Simulation summary

Crystal, Space group, System, Method, Result, measured
Rb2SnH5F, I4mm, +2.25% uniaxial strain along [100], r2SCAN meta-GGA, strong optical absorption onset E_onset at 10 μm⁻¹ 5.010 eV; reflectivity at 589 nm 7.239 %; refractive index at a wavelength of 589 nm 1.736; imaginary part of the refractive index at 589 nm 0.000; refractive index at a wavelength of 193 nm 2.224; imaginary part of the refractive index at 193 nm 0.817, -
Y3SiN, Cmcm, -, r2SCAN meta-GGA, calculated E_gap 0.0 eV, -
niobium disulfide, "P-6m2, No. 187", at a pressure of 1 GPa, r²SCAN+D3(BJ), calculated E_gap 0.0 eV, "NbS2 (2H, P63/mmc) at ambient pressure: band gap = 0 eV (a metal, no gap)"
SnTe3, P4/nmm, -, r2SCAN meta-GGA, heat of formation -0.1 eV per atom, -